DFT results

At the r²SCAN level, intermetallic Mg<sub>6</sub>AgIn<sub>3</sub> [P2<sub>1</sub>/m] shows a net moment of 0.00 μB/atom.
At the r²SCAN level, the intermetallic Au<sub>2</sub>InGa (11-2) surface [P2<sub>1</sub>/m] shows a work function of 4.41 eV.
According to r²SCAN, the (211) facet of niobium aluminum antimonide (Nb<sub>6</sub>AlSb) [Pm-3] has a surface energy of 2.01 J/m2.
At the the study of adsorption in HSE06 (starting from r2SCAN's structures) level, the intermetallic MoAl<sub>2</sub> (011) surface [Fddd] shows an adsorption energy of H by HSE06 of -1.03 eV, an adsorption energy of S by HSE06 of -2.33 eV and an adsorption energy of H less that of S by HSE06 of 1.30 eV.
According to r²SCAN, the (121) facet of yttrium iron boride (YFe<sub>2</sub>B<sub>6</sub>) [Immm] (spin-paired calculation) has a surface energy of 2.14 J/m2.
At the r²SCAN level, the Sc<sub>5</sub>GeSe<sub>5</sub> (001) surface [C2/m] shows a surface energy of 0.72 J/m2.
At the r2SCAN+U level, barium mercury nickel fluoride (Ba<sub>8</sub>HgNi<sub>7</sub>F<sub>32</sub>) [P1] shows an energy of formation of -3.22 eV/atom.
At the r²SCAN level, the (211) surface of Co2TaAl [Fm-3m] shows a work function of 4.07 eV.
According to HSE06, mercury beryllium telluride (Hg<sub>3</sub>BeTe<sub>4</sub>) [P-43m] has a calculated least direct gap of 0.85 eV and a calculated band gap with spin-orbit coupling of 0.56 eV.
According to r²SCAN, intermetallic Pd<sub>2</sub>PbBi [Cm] has a density of 12.34 g/cm³, an energy above competing phases of 15 meV/atom, a cohesive energy of 3.60 eV/atom and a states at Fermi level of 0.34 per eV per atom.
According to r²SCAN, strontium tantalum oxide (Sr<sub>5</sub>Ta<sub>4</sub>O<sub>15</sub>) [P-3c1] has a net moment of 0.00 μB/atom.
At the r²SCAN level, Hf15Ti16NiAl16 [P-3m1] (no spin) shows an energy of formation of -0.33 eV/atom.
According to r2SCAN+rVV10, titanium lead carbide (Ti<sub>4</sub>PbC<sub>3</sub>) [P6<sub>3</sub>/mmc] has a net moment of 0.00 μB/atom.
At the r²SCAN level, Ti<sub>16</sub>Ge<sub>2</sub>Si<sub>14</sub>B [P1] (spin-paired calculation) shows an energy of formation of -0.71 eV/atom.
According to r²SCAN, SrZn5 [Pnma] has a shear modulus of 35 GPa and a Young's modulus of 89 GPa.
According to evGW0 from r2SCAN, ZrSnO4 [P2/c] has a least direct gap by evGW0 of 6.01 eV.